Within r2SCAN+rVV10, a vacuum-separated ZrO2 (001) slab containing 6 cation layers and constructed from the monoclinic structure (space group P21/c) (with 3 H2O taken up on each face per 27 Å² cell) (remark: not checked against measurements) is found to have an average bond length of 3-fold coordinated surface O of 2.09 Å, an average q_Bader of surface O bound to 3 cations of -1.30 e, a ⟨M–OH⟩ bond length for surface OH on 1 metal center of 2.16 Å, a mean net Bader charge of OH attached to 1 cation at the surface of -0.70 e, an average M–OH bond length for surface OH coordinated to 2 cations of 2.16 Å and a ⟨q_Bader⟩ of μ_2-OH at the surface of -0.68 e.